Simulation summary

Formula  Space group  lab value  Method  Result
rhombohedral ScAu2Zn2Ga2  R-3m, no. 166  -  r2SCAN  mean Bader basin volume (Sc) 11.0 Å³; mean Bader basin volume (Au) 24.0 Å³; mean Bader basin volume (Zn) 15.1 Å³; mean Bader basin volume (Ga) 16.1 Å³
Ta3WMo8  Immm  -  r2SCAN  states at the Fermi level per eV per atom of its element (Ta 5d) 0.35; states at the Fermi level per eV per atom of its element (W 5d) 0.36; states at the Fermi level per eV per atom of its element (Mo 4d) 0.35
hexagonal WS2  P-6m2, no. 187  WS2 (phase not stated): density = 7.5 g/cm³ (hexagonal)  r2SCAN+rVV10  density 7.35 g/cm³
orthorhombic YbPtGe2  Immm, no. 71  -  r2SCAN  electrons per atom (filled shells, Yb 5d) 1.9; band centre from the Fermi level (filled shells, Yb 5d) -4.22 eV; electrons per atom (filled shells, Yb 4f) 13.7; band centre from the Fermi level (filled shells, Yb 4f) -0.32 eV; electrons per atom (filled shells, Pt 5d) 8.9; band centre from the Fermi level (filled shells, Pt 5d) -4.20 eV
monoclinic Ta6NbW3  P21/m, no. 11  -  r2SCAN  states at the Fermi level 0.95 per eV per atom
tetragonal Ti5FeZn4  P4/mmm, no. 123  -  r2SCAN  elastic constant (C11) 180 GPa; elastic constant (C12) 81.9 GPa; elastic constant (C13) 110 GPa; elastic constant (C33) 129 GPa; elastic constant (C44) 98.9 GPa; elastic constant (C66) 83.6 GPa
MgMn2(PO4)2  C2  -  r2SCAN+U  formation energy -2.5 eV/atom
hexagonal Ba5Re3O15Br  P63cm, no. 185  -  HSE06  calculated least direct gap 4.05 eV; calculated band gap with spin-orbit coupling 3.95 eV; calculated least direct gap with spin-orbit coupling 3.95 eV
monoclinic Co2Ni4Zn  C2/m, no. 12  -  r2SCAN  bulk modulus 201 GPa
Co4Ni7Pt  P-1  -  r2SCAN  shear modulus 105 GPa; Young's modulus 272 GPa; Poisson ratio 0.30; density 10.5 g/cm³; hydrostatic bulk modulus 222 GPa; universal anisotropy index 0.98
tetragonal Ba2MgGa4Ge3  P-4m2, no. 115  -  r2SCAN  resistivity times mean free path along worst axis 134 ×10⁻¹⁶ Ω m²
MgZr2Ag  P4mm  -  r2SCAN  mean Bader basin volume (Mg) 9.4 Å³; mean Bader basin volume (Zr) 23.0 Å³; mean Bader basin volume (Ag) 28.2 Å³
triclinic Ni2Zn13  P-1, no. 2  -  r2SCAN  mean Bader basin volume (Ni) 13.5 Å³; mean Bader basin volume (Zn) 13.8 Å³
rhombohedral PbMg3Br8  R-3m, no. 166  -  r2SCAN + SOC  valence spin splitting 0.00 meV; valence spin splitting coefficient α 0.00 eV Å; conduction spin splitting 0.00 meV; conduction spin splitting coefficient α 0.00 eV Å
orthorhombic Ti4Zn3Al  Pmmm, no. 47  -  r2SCAN  magnetic moment 0.0 μB/atom
trigonal LiHgCdF6  P312, no. 149  -  r2SCAN  formation energy -2.0 eV/atom